Computed values

Within WC, CSi3 (space group Pmmn, no. 59) is found to have a density of states within about 0.4 eV of the Fermi level of 0.108 states/eV per atom.
A (001)-oriented film of Zr3Se4 (≈12-Å-thick layer) was studied in DFT-r2SCAN, where its work function equals 4.76 eV.
gamma-MnSe was studied in DFT-HSE06 (remark: not the ground state), where its net moment equals 2.50 μB/atom.
A neutral missing zirconium atom (VZr) in CrTi2ZrN4 (space group I4/mmm, no. 139) (32-atom supercell) was studied in AM05, where its density of states within about 0.4 eV of the Fermi level equals 0.389 states/eV per atom, its spin polarisation near the Fermi level equals 9.73 % and its largest spin moment on one atom equals 2.581 μB.